- K2NaAlO3 (space group Cmme): DFT-HSE06 calculated min. direct gap 4.90 eV
- LuBi2O4Cl (space group P4/mmm): DFT-HSE06 calculated min. direct gap 2.77 eV
- Rb2CaMgCl6 (space group I4/m): DFT-HSE06 calculated min. direct gap 6.71 eV
- Cs2Li2SiO4 (space group P-1): DFT-r2SCAN calculated min. direct gap 3.41 eV
- PbZrSi2O8 (space group I-4m2): DFT-HSE06 calculated min. direct gap 2.99 eV
- La2MgSnO6 (space group R-3): DFT-HSE06 calculated min. direct gap 6.09 eV
- HgAs2O3 (space group P6/mmm): DFT-HSE06 calculated min. direct gap 1.61 eV
- RbNaHfF6 (space group P-1): DFT (LDA) calculated min. direct gap 7.14 eV